First-principles data

When H2O2 adsorbed on bare monoclinic ZrO2(-111) (coverage 0.75 per nm², reacted: split into O2H (on Zr) and H (on O), 1 O-H bond opened) is calculated with ωB97M-V//r²SCAN+rVV10 (remark: other products may be lower), the energy change on reactive adsorption of the gas-phase molecule (negative if exothermic) is -2.19 eV.
When an O atom (neighbours Ga at 1.83 Å (which has 4 O), Ga at 1.89 Å (4 O), Ga at 1.97 Å (5 O); 2.29 Å from the defect) at an O vacancy holding one H (charge +1; as H on metal; the missing O was bonded to 4 Ga; nearest metals Ga at 1.8 Å, Ga at 2.0 Å, Ga at 2.2 Å, Ga at 2.2 Å and Ga at 3.3 Å) in amorphous In-Ga oxide (In:Ga = 1:2) is calculated with LAK on r²SCAN geometries (remark: such values missed their lab check; a learned potential made the glass), the ¹⁷O quadrupolar coupling constant C_Q is 5.14 MHz and the quadrupolar asymmetry parameter ηQ is 0.24.
We ran r²SCAN+rVV10//rev-vdW-DF2 on HCHO(a) → HCO(a) + H(a) on CoSi(100)-Co/Si (remark: the same calculation in rev-vdW-DF2 missed its lab check; the slab's lower magnetic state isn't used) and found that its activation energy from the adsorbed reactant is 0.38 eV and its transition-state energy referenced to the vapour-phase reactant is -1.32 eV.
We ran rev-vdW-DF2//r²SCAN+rVV10 on the etch step (*Ge)3GeH + HF(g) + H2O(g) → (*Ge)3GeF + H2(g) + H2O(g) (HF replacing H, with H2O as the proton's relay) on slab of Ge(111) whose top-layer atoms are each capped with one H (1.25 nm² cell) (remark: not checked against measurements) and found that its total adsorption energy of the two co-adsorbed reactants (negative for exothermic adsorption) is -0.64 eV, its reaction energy from separated reactants to separated products is -0.42 eV, its ΔE (separated reactants → adsorbed products) is -0.77 eV and its product desorption energy (total for both gas molecules) is 0.35 eV.
We ran r²SCAN+rVV10 + spin-orbit coupling on F substituting for Se beside an empty Se site in the other Se sublayer of an unsupported 2H-WSe2 monolayer (remark: such values missed their lab check) and found that its (+1/0) donor level above the valence band is 0.36 eV, its (+1/0) donor level below the conduction band is 1.05 eV, its (+1/0) charge transition level relative to the vacuum level is -4.73 eV, its (0/−1) acceptor level above the valence band is 1.27 eV, its (0/−1) acceptor level below the conduction band is 0.14 eV and its (0/-1) charge transition level relative to the vacuum level is -3.82 eV.
When the SiH(NiPr2) + H⁻ channel of DEA to gaseous SiH2(NiPr2) is calculated with B2GP-PLYP-D3(BJ)//ωB97X-D3(BJ) (remark: not checked against measurements), the thermochemical onset at 0 K is 1.60 eV.
When the reaction C2H5S* → C2H4 + SH* at a full inhibitor layer of diethyl sulfide (bound by Et2S → C2H5S* + C2H5*; 2.7 per nm²) on pristine W(110) (1.48 nm² cell) is calculated with optB88-vdW//r²SCAN+rVV10 (remark: r2SCAN+rVV10 missed its lab check on layers' densities and losses), the reaction energy including product desorption is 1.65 eV.
We ran DFT (r2SCAN) on monoclinic HfO2 (hafnium(IV) oxide) in P21/c (baddeleyite structure, axes a < b < c, β = 100°, in biaxial tension in (010), equal strains in the plane, free along its normal) (remark: past the first instability in r2SCAN) and found that its length of the most stretched Hf–O bond at 5% biaxial strain is 2.441 angstrom, its length of the most stretched Hf–O bond at 6% biaxial strain is 2.526 angstrom, its length of the most stretched Hf–O bond at 7% biaxial strain is 2.642 angstrom and its length of the most stretched Hf–O bond at 8% biaxial strain is 2.777 angstrom.
We ran scalar-relativistic LDA on a pair of neutral Ti atoms in vacuum (lowest electronic state found, relative to the separate atoms) (remark: not checked against measurements) and found that its potential energy of interaction with the atoms 1.1 Å apart is 34.37 eV, its potential energy of interaction with the atoms 1.2 Å apart is 18.52 eV, its potential energy of interaction with the atoms 1.3 Å apart is 8.470 eV, its potential energy of interaction with the atoms 1.4 Å apart is 2.323 eV, its potential energy of interaction with the atoms 1.5 Å apart is -1.196 eV and its potential energy of interaction with the atoms 1.6 Å apart is -3.051 eV.
When orthorhombic BaAl2Ge2 in Pnma (r2SCAN structure, axes b < a < c) is calculated with DFT (r2SCAN) (remark: its Fermi surface is small, so slight doping could change this greatly), the G/A (ballistic) across (111) is 0.0354 ×10¹⁵ S/m².
When a Ti atom (bonded to 5 N at 2.05 to 2.13 Å and 1 O at 2.12 Å; bonded to the added O; 2.2 Å into the electrode from the electrode's outer plane) at O on N's site (in the electrode's outer plane) in a stack of monoclinic HfO2(010) between TiN(001) electrodes is calculated with DFT (r2SCAN) (remark: one small model of the interface; the stack has a lower, rebuilt form), the Bader partial charge q of titanium (ground state) is 1.83 e.
When an O atom (bonded to 2 In, 1 Ga and 1 Zn; 2.97 Å from the defect) at an O vacancy holding one H (charge +1; as H on metal; the missing O was bonded to 2 In and 2 Zn; nearest metals Zn at 2.0 Å, Zn at 2.0 Å, In at 2.1 Å, Zn at 3.2 Å and Ga at 3.3 Å) in amorphous InGaZnO4 cooled from the melt at 270 K/ps is calculated with LAK on r²SCAN geometries (remark: such values missed their lab check; a learned potential made the glass; includes a lasting rearrangement of the glass), the ¹⁷O quadrupolar coupling constant C_Q is 2.93 MHz.
We ran optB88-vdW//r²SCAN+rVV10 on the reaction O-[C3H9Si]* + MoOCl4 → O-MoOCl3* + [C3H9Si]Cl at a full inhibitor layer of (dimethylamino)trimethylsilane (bound by SiMe3(NMe2) + H* → SiC3H9* + C2H7N; 2.7 per nm²), less one molecule per cell, on amorphous Al2O3 film surface with an areal OH density of 7.2/nm² (1.11 nm² cell) (remark: not checked against measurements; one patch of a glass that a learned potential made; the slab has a lower form) and found that its apparent activation energy relative to the separated reactants is 0.02 eV, its reaction barrier from the adsorbed state is 1.04 eV, its energy change of reaction from isolated reactants to adsorbed products is -1.39 eV and its reaction energy from the separated reactants to the separated products is -0.63 eV.
We ran transition-state theory on rev-vdW-DF2//r²SCAN+rVV10 on the reaction AlMe2(OiPr) → AlMe(OiPr)* + Me* (AlMe2(OiPr) = isopropoxodimethylaluminium) on bare Ru(0001) (1.01 nm² cell, gas at 10 Pa) (remark: this method missed its lab check on sticking probabilities; an upper limit; no saddle was found) and found that its log10 of the reaction probability per impingement at T = 250 °C is 0.0.
We ran r²SCAN ΔSCF on r²SCAN+rVV10 geometries on an S atom (in a molecule with no bond to the surface; bonded to H and C; accepting an H bond from O) of intact adsorbed EtSH on amorphous SiO2 with 4.1 OH per nm² (coverage 0.69 per nm²) (remark: not checked against measurements; one small patch, and a learned potential made the glass; the surface is metastable, as it has a lower form) and found that its S 2p3/2 binding energy minus that of S attached to H and C in gaseous CH3CH2SH is -0.08 eV, its initial-state part of the S 2p3/2 shift (relative to S bonded to H and C in gaseous EtSH) is 0.82 eV and its final-state (screening) part of the S 2p3/2 shift (relative to S bonded to H and C in gaseous EtSH) is -0.90 eV.
When polar orthorhombic (Pca21) Hf0.5Zr0.5O2 with Sc on 6.25% of the cation sites and compensating vacancies on 1.56% of the O sites ((111) film at +2% biaxial strain, one quasi-random Hf15Zr15Sc2O63 cell, uniform polarization reversal through the tetragonal structure) is calculated with DFT-LDA (remark: not checked against measurements), the activation barrier for ferroelectric switching is 32.0 meV per formula unit, the ΔE between final and initial polarization states, E_final − E_initial, with dopants kept on their original sites is 6.4 meV per formula unit and the ferroelectric polarization Ps along c, half of the total reversal 2P_s is 48.0 μC/cm².
We ran HSE06 on r²SCAN geometries on an O atom (bonded to 3 In and 1 Ga; to 2 In, 1 Ga and 1 Zn without the defect; 2.91 Å from the defect) at interstitial H (charge -1; as a hydroxyl; nearest metals Zn at 2.4 Å, In at 2.6 Å, Zn at 2.6 Å, In at 2.7 Å and Zn at 2.9 Å) in a-In–Ga–Zn–O with cation ratio In:Ga:Zn = 5:1:3 (remark: such values missed their lab check; a learned potential made the glass; it may ionize in a larger cell; metals trap two of the electrons, and in HSE06 such forms are almost never as stable as charge +1; includes a lasting rearrangement of the glass) and found that its ¹⁷O quadrupolar coupling constant C_Q is 3.40 MHz.
When a surface Si atom (bonded to O and Si, and to F and Cl of the adsorbate; 0.6 Å above the adsorbate-free surface's top heavy atom) beside reacted ClF3 (split into Cl (on Si) and 3 × F (on Si)) on (2×1)-reconstructed Si(100) surface with one Si–OH and one Si–H per dimer, all Si–OH on the same side of the row (coverage 0.85 per nm²) is calculated with r²SCAN+rVV10 (remark: other products may be lower), the bond length d(Si-O) is 1.64 angstrom, the d(Si–Si) is 2.34 angstrom, the r(Si_surf–F_ads) is 1.60 angstrom and the r(Si_surf–Cl_ads) is 2.03 angstrom.
We ran B2GP-PLYP-D3(BJ)//ωB97X-D3(BJ) on the gas-phase dissociative electron attachment e⁻ + GaH(OiPr) → GaH + OiPr⁻ (remark: not checked against measurements) and found that its thermochemical onset at 0 K is 0.73 eV.
We ran PBEsol on rescaled r²SCAN geometries (VASP) on substitutional Cd on the Ga site at the (111) intrinsic stacking fault in cubic GaP (gallium monophosphide) in F-43m (charge -1, relative to its site in the bulk on the polar fault's lower-energy side) (remark: not checked against measurements; uncertain by about 0.005 eV from the potential step across the fault) and found that its site energy at 0.4 Å from the fault center toward the cation face (hexagonal stacking) is -0.031 eV and its E_site (hexagonal stacking, 2.8 Å from the fault midplane toward the anion face) is -0.019 eV.
We ran hybrid DFT (HSE06) on the oxygen vacancy after H addition in the near-interface region of Al2O3 (amorphous) on In2O3(001) (bixbyite) (0.1 Å into the amorphous Al2O3 from interface 1) (remark: one site in one model; a nearby site is lower; a lower state of another sort isn't counted; a lower structure may be missing; the passivant doesn't stay bonded at the defect; not checked against measurements) and found that its binding energy (positive if bound) relative to interstitial H 4.9 Å into the amorphous Al2O3 (Fermi level at the VBM of bixbyite In2O3) is 0.08 eV, its binding energy (positive if bound) relative to interstitial H 4.9 Å into the amorphous Al2O3 (Fermi level at mid-gap of bixbyite In2O3) is 0.08 eV and its binding energy (positive if bound) relative to interstitial H 4.9 Å into the amorphous Al2O3 (Fermi level at the CBM of bixbyite In2O3) is 0.43 eV.
We ran transition-state theory on rev-vdW-DF2 with r²SCAN+rVV10's prefactor on N/AlN(10-10) (single adatom, bare surface) (remark: the same calculation in r2SCAN+rVV10 missed its lab check on barriers; assumes that the spin changes freely along the path) and found that its adatom hop rate per path along the easy diffusion direction at 25 °C is 3.5e-17 s⁻¹, its adatom hop rate per path along the easy diffusion direction at 100 °C is 3.4e-11 s⁻¹, its adatom hop rate per path along the easy diffusion direction at 250 °C is 0.00022 s⁻¹ and its adatom hop rate per path along the easy diffusion direction at 400 °C is 1.4 s⁻¹.
We ran RPBE-D3//r²SCAN+rVV10 on HNMe2 adsorbed on bare Si0.5Ge0.5(100), with buckled dimers (p(2×2)) (coverage 0.82 per nm², intact) (remark: the same calculation in r2SCAN+rVV10 missed its lab check; one random arrangement of the alloy) and found that its adsorption energy E_ads (negative = exothermic) is -1.54 eV.
When w-GaN with 12.5% Si and 4.17% compensating vacancies on the cation sublattice (stress-free, one quasi-random Ga40Si6N48 cell, single domain) is calculated with hybrid DFT (HSE06) (remark: the same calculation in r2SCAN+rVV10 missed its lab check), the piezoelectric charge coefficient (d33) is 2.7 pm/V, the piezoelectric charge coefficient (d31) is -1.3 pm/V, the piezoelectric charge coefficient (d15) is -3.0 pm/V and the d33,f piezo coefficient of a clamped thin film (c-axis direction) is 2.09 pm/V.
When the gas-phase ion-pair formation e⁻ + HCOOMe → CH2OCHO⁺ + H⁻ + e⁻ (parent molecule: methyl formate) is calculated with ωB97M-V//ωB97X-D3(BJ) (remark: not checked against measurements), the thermochemical onset at 0 K is 11.19 eV.
We ran ωB97X-D3(BJ) on gaseous BH3(thf) (name: trihydrido(tetrahydrofuran)boron) and found that its zero-point energy is 4.109 eV.
When gaseous Fe(CO)4(PH3) (name: tetracarbonyl(phosphine)iron) is calculated with binary-encounter-Bethe (BEB) theory on Hartree-Fock orbitals with an ωB97M-V threshold (remark: not checked against measurements; its ionization threshold is unsure; Hartree-Fock's electronic state may differ from DFT's), the kiz (Maxwellian, Te = 2 eV) is 5e-16 m³/s, the kiz (Maxwellian, Te = 3 eV) is 3e-15 m³/s, the kiz (Maxwellian, Te = 5 eV) is 1.7e-14 m³/s and the kiz (Maxwellian, Te = 10 eV) is 9.6e-14 m³/s.
We ran rev-vdW-DF2 on one nitrogen atom incorporated on the aluminum sublattice of IrAl at 4.4 Å below the Al/Ir-terminated (110) face (N relaxes off the site) (remark: this method missed its lab check on pure metals) and found that its ΔE_sub (N from NH3(g) − 3/2 H2(g), Al to Al(s)) is 5.96 eV.
We ran rev-vdW-DF2 on the reaction Rh(cod)(Cp)* → Rh(cyclo[CCHCHCHCH])(cod)* + H* on Rh(111) precovered with 5.1 H per nm² (1.57 nm² cell, cod: 1,5-cyclooctadiene) (remark: this method missed its lab check on clean surfaces' barriers; the barrier may be too high, as the path starts above the reactants' lowest state) and found that its activation energy from the adsorbed reactant is 0.48 eV and its change in transition-state energy from the clean surface, with both energies relative to the gas is 0.04 eV.
We ran HSE06 on r²SCAN geometries on the metal atom (of those within 4 Å) whose 1s level changes most at an O vacancy (charge +2) in amorphous InGaO_x (In/Ga = 1/1) (remark: such values missed their lab check, which had only other elements; a learned potential made the glass; some sites include a lasting rearrangement of the glass) and found that its ¹¹⁵In C_Q magnitude (mean of 10 In sites) is 255 MHz, its lowest absolute value of C_Q(¹¹⁵In) across 10 sites occupied by indium is 105 MHz, its highest absolute value of C_Q(¹¹⁵In) across 10 sites occupied by indium is 414 MHz, its variability (1 SD) in the magnitude of the ¹¹⁵In QCC (C_Q) across 10 In-occupied sites is 93 MHz, its site-averaged magnitude of C_Q for ¹¹⁵In coordinated to 5 O (4 sites) is 220 MHz and its site-averaged magnitude of C_Q for ¹¹⁵In coordinated to 6 O (4 sites) is 256 MHz.
We ran r²SCAN+rVV10 on Hf0.5Zr0.5O2 (Pca2₁) ((001) film at -2% biaxial strain, one quasi-random Hf16Zr16O64 cell, uniform polarization reversal through the tetragonal structure) (remark: not checked against measurements) and found that its activation barrier for ferroelectric switching is 66.3 meV per formula unit and its ferroelectric polarization Ps along c, half of the total reversal 2P_s is 60.5 μC/cm².
When Mo(HF)(NH)F5* on the Mo/N-terminated β-Mo2N(001) surface is calculated with rev-vdW-DF2 (remark: this method missed its lab check; a bond is so stretched that an adsorbate may be little more than its pieces; some starts fell apart, so it may be short-lived), the ΔEf [Mo(s), HF(g), NH3(g), H2(g) reference] is -5.16 eV.